{"formula": "Al2SiO5 glass", "case": "reaction Si-O + NH3 → Si-NH2 + H-O of one molecule with one Si-O bond, at one 1.6 Å bond picked for a low product, with the attacked Si bonded to 4 O, and the leaving O to 1 Si and 1 Al at an angle of 156° to the bond", "xc": "rev-vdW-DF2 on r²SCAN+rVV10 geometries", "remark": "not checked against measurements; a learned potential made the glass; other bonds change too; the search is unsure in glasses with a metal", "pre-reactive complex energy relative to the separated reactants (free molecule and empty glass) [eV]": -1.22}
{"formula": "ligand-exchange pathway from BCl3 + AlH3 to BHCl2 + AlH2Cl in the gas phase", "xc": "transition-state theory with Eckart tunneling on PW6B95-D3(BJ)//ωB97X-D3(BJ)", "remark": "not checked against measurements; in ωB97M-V at 300 °C it's limited by collisions, so only an upper bound; overstated, as the saddle lies below the reactants; a second search found a slower path, over a saddle", "log₁₀ of the second-order rate constant (cm³ molecule⁻¹ s⁻¹) in the infinite-pressure limit at 100 °C": -9.3, "log₁₀ of the second-order rate constant (cm³ molecule⁻¹ s⁻¹) in the infinite-pressure limit at 200 °C": -9.3, "log₁₀ of the second-order rate constant (cm³ molecule⁻¹ s⁻¹) in the infinite-pressure limit at 300 °C": -9.3, "log₁₀ of the second-order rate constant (cm³ molecule⁻¹ s⁻¹) in the infinite-pressure limit at 400 °C": -9.2}
{"formula": "amorphous In-Ga-Zn oxide (In:Ga:Zn = 1:4:1)", "case": "O atom (bonded to 1 In and 2 Ga; 2.59 Å from the defect) at an O vacancy holding one H (charge +1; as H on metal; the missing O was bonded to 3 Ga; nearest metals Ga at 1.8 Å, Ga at 2.3 Å, Ga at 2.8 Å, Ga at 3.0 Å and Ga at 3.1 Å)", "xc": "r2SCAN meta-GGA", "remark": "not checked against measurements; a learned potential made the glass; without the cell's charged background, about 0.2 eV higher per unit of positive charge; with the core hole its sign may differ", "initial-state O 1s core-level binding energy shift relative to the O average in the defect-free film [eV]": -0.20, "initial-state O 1s core-level binding energy shift relative to the same atom in the defect-free structure [eV]": -0.01}
{"formula": "Lu5NiPb3", "sg": "P63/mcm", "case": "r2SCAN structure", "xc": "PBEsol + Boltzmann transport with a constant mean free path", "remark": "the same calculation in r2SCAN missed its lab check", "apparent Hall density at T = 295 K based on the magnitude of the average RH [×10²² cm⁻³]": 1.20, "μH/λ at 295 K (mean free path λ in nm) [cm²/(V s)]": 2.34}
{"formula": "interstitial H in a stack of orthorhombic Hf0.5Zr0.5O2 between W(001) electrodes with 6.0 more O per nm²", "case": "3.1 Å inside the electrode from interface 2, 7.5×10¹³ per cm²", "xc": "HSE06 hybrid DFT", "remark": "one site in one model; not checked against measurements", "formation energy with EF at the electrode Fermi level, relative to H2 molecules [eV]": 0.62}
{"formula": "wz-GaN:Ca,Ta with 33.3% Ca and 16.7% Ta as percentages of all cation sites", "case": "stress-free, one quasi-random Ga24Ca16Ta8N48 cell, single domain", "xc": "DFT-LDA", "remark": "the same calculation in r2SCAN+rVV10 missed its lab check; functionals disagree widely", "effective piezoelectric coefficient d33,f of a clamped film along c [pm/V]": 14.26}
{"formula": "tantalum disilicide", "sg": "P6222", "case": "self-supporting film (orientation (0001), thickness 0.44 nm), 2 atomic layers", "xc": "r2SCAN meta-GGA", "remark": "not checked against measurements", "per-atom excess energy E_exc vs. bulk (0 K) [eV/atom]": 0.946, "excess energy per unit nominal surface area at 0 K [J m-2]": 2.30}
{"formula": "*CH2CHCHC → *CHCHCHC + *H on C54-TiSi2(111) (Si-terminated)", "xc": "rev-vdW-DF2", "remark": "this method missed its lab check; the surface itself rearranges", "forward barrier Ea,fwd, referenced to the adsorbed reactant [eV]": 0.84}
{"formula": "Al(CH3)3Cl* + Cu* -> Al(CH3)2Cl* + Cu(CH3)* step on the Al-terminated θ-CuAl2(001) slab", "xc": "rev-vdW-DF2", "remark": "this method missed its lab check; the surface itself rearranges; the saddle is only one stage's, and another may be higher; DFT didn't follow the whole path", "ETS − EIS, with the reactants adsorbed separately as the initial state [eV]": 0.32}
{"formula": "CHNH adsorbed on the nitrogen-terminated (10-11) face of epsilon-phase TaN", "xc": "rev-vdW-DF2", "remark": "this method missed its lab check", "ΔE_form with CH4, NH3 and H2 gases as the energy reference [eV]": -0.59}
{"formula": "surface reaction CH3NC(CH)O(ads) + O(ads) → CH3NC(C)O(ads) + OH(ads) on Ru(10-11)", "xc": "harmonic transition-state theory on optB88-vdW//rev-vdW-DF2", "remark": "the same calculation in rev-vdW-DF2 missed its lab check on barriers", "base-10 logarithm of the per-site forward rate constant in s⁻¹ at 200 °C and unit coverages": 0.5, "base-10 logarithm of the per-site forward rate constant in s⁻¹ at 300 °C and unit coverages": 2.7, "base-10 logarithm of the per-site forward rate constant in s⁻¹ at 400 °C and unit coverages": 4.3, "log10 of the reverse reaction rate per site in s⁻¹ at unit coverages and 300 °C": 4.6}
{"formula": "CH(ads) → C(ads) + H(ads) on Al3Sc(111) with Al/Sc termination", "xc": "harmonic transition-state theory on RPBE//rev-vdW-DF2", "remark": "an adsorbed atom has sunk below the surface", "log10 of the reverse reaction rate per site in s⁻¹ at unit coverages and 300 °C": -1.4}
{"formula": "the aqueous equilibrium [Mn(NH3)4(H2O)2]²⁺ + NH3 ⇌ [Mn(NH3)5(H2O)]²⁺ + H2O", "xc": "r²SCAN-D4/SMD//B3LYP-D4 with 12 explicit outer waters", "remark": "the same calculation in ωB97M-V/SMD missed its lab check; the method's mean absolute error on like measurements is 1.9 log units", "log stability constant (log₁₀ K) at 25 °C": 0.0}
{"formula": "elemental silicon", "case": "complex formed by H at an interstitial site and Se at a substitutional site, charge 0, C3v symmetry, local vibrational mode: the highest of 2, mainly a stretch of Si-H", "xc": "PBEsol at r²SCAN's lattice", "harmonic wavenumber for a supercell of 64 lattice sites with single-k-point sampling [1/cm]": 1764}
{"formula": "alpha-aluminium oxide", "case": "N at an interstitial site, charge 0, spin 1/2, about C1 symmetry, nucleus: O with 4 Al at 1.81 to 2.04 Å, 3.3 Å from the atom with the most spin", "xc": "r²SCAN on HSE06 geometries", "remark": "in a test radical the isotropic part was over 25% off the all-electron value", "Fermi contact hyperfine coupling a_iso of ¹⁷O [MHz]": -14.8, "¹⁷O dipolar hyperfine coupling T (A∥ = a_iso + 2T) [MHz]": -5.85}
{"formula": "fluorine incorporated in place of oxygen in an amorphous oxide of In, Ga and Zn in the atomic ratio 2:1:1", "case": "at an O site originally bonded to Zn at 1.97 Å, In at 2.16 Å, In at 2.18 Å, In at 2.26 Å", "xc": "HSE06 hybrid DFT", "remark": "a learned potential made the glass; not checked against measurements; one site in one model", "(+/-) CTL below the CBM [eV]": -0.76}
{"formula": "gaseous IrO2", "case": "name: iridium dioxide", "xc": "binary-encounter-Bethe (BEB) theory on Hartree-Fock orbitals with an ωB97M-V threshold", "remark": "not checked against measurements; its ionization threshold is unsure; Hartree-Fock's electronic state may differ from DFT's", "σ_ion (total, electron impact, 12 eV) [Å²]": 0.0466, "σ_ion (total, electron impact, 15 eV) [Å²]": 0.428, "σ_ion (total, electron impact, 20 eV) [Å²]": 1.77, "σ_ion (total, electron impact, 30 eV) [Å²]": 4.03, "σ_ion (total, electron impact, 50 eV) [Å²]": 6.11, "σ_ion (total, electron impact, 70 eV) [Å²]": 6.81}
{"formula": "Me3In adsorbed on clean Pt(111)", "case": "coverage 0.94 per nm², reacted: split into InCH3 (on Pt) and 2 × CH3 (on Pt), 2 In-C bonds opened", "xc": "vdW-DF2", "minimum In-Pt distance between adsorbate In and surface Pt [Å]": 2.71}
{"formula": "the aqueous cleavage of the Si-Si bond of SiH2(OH)-SiH2BH3⁻ (a cluster model of boron-doped silicon) by water", "case": "3 further explicit waters, in pure water, direct path with no adduct", "xc": "r²SCAN-D4/SMD//B3LYP-D4", "remark": "this method missed its lab check", "reactant-complex free energy at 25 °C, referenced to the free reactants [kJ/mol]": 11.7, "transition-state free energy relative to infinitely separated reactants at 25 °C (Si–O bond forms as Si–Si bond breaks, with 4 H transfers) [kJ/mol]": 162.3, "Gibbs free energy change from the separated reactants to the product complex at 25 °C [kJ/mol]": -90.1}
{"formula": "an adlayer of atomic O on Ir(211)", "case": "1.09 nm² cell", "xc": "rev-vdW-DF2", "remark": "the surface itself rearranges", "mean energy of formation per adsorbate from O2(g) at 18.3 per nm² [eV]": -1.27}
{"formula": "SnF4 on clean Cu(111)", "case": "coverage 1.14 per nm², intact", "xc": "vdW-DF2", "remark": "partly dissociated, with a bond stretched by over 18%", "minimum F-Cu distance between adsorbate F and surface Cu [Å]": 2.04}
{"formula": "amorphous InGaZnO4 (cooled at 3 K/ps)", "case": "O atom (bonded to 2 Ga and 2 Zn; 3.62 Å from the defect) at interstitial H (charge +1; as a hydroxyl; nearest metals Zn at 2.4 Å, In at 2.7 Å, Zn at 2.9 Å, Ga at 3.0 Å and Zn at 3.0 Å)", "xc": "r2SCAN meta-GGA", "remark": "such values missed their lab check; a learned potential made the glass; includes a lasting rearrangement of the glass", "¹⁷O NMR quadrupolar coupling parameter C_Q [MHz]": 4.75, "asymmetry parameter of the nuclear quadrupole interaction": 0.56}
{"formula": "α-quartz SiO2", "sg": "P3221", "case": "Al on Si's site next to interstitial H, charge 0, atom: O with 1 H at 0.98 Å, 1 Si at 1.69 Å and 1 Al at 1.89 Å, 1.0 Å from the defect", "xc": "HSE06 ΔSCF on r²SCAN geometries", "remark": "such values missed their lab check", "ΔBE(O 1s) vs. defect-free bulk [eV]": 2.08}
{"formula": "Ti-N cleavage by F⁻(aq) in Ti(OH)3-NHTi(OH)3 (oxidized Ti nitride surface, cluster model)", "case": "3 further explicit waters, etchant at 1 mol/L, a path on which the metal first binds the new group", "xc": "r²SCAN-D4/SMD//B3LYP-D4", "remark": "this method missed its lab check; the metal has fewer neighbors than in many solids, so may react far more easily than its film; the metal may hold too few waters; ωB97M-V's barriers on metals are below measured ones; forms with a further bridge, which can be much lower, were left out", "ΔG‡ at 25 °C (maximum rise in G from the reactants or any prior minimum) [kJ/mol]": 16.0, "base-10 logarithm of the per-bond Eyring rate in s⁻¹ at 25 °C and an etchant concentration of 1 mol L⁻¹": 10.0}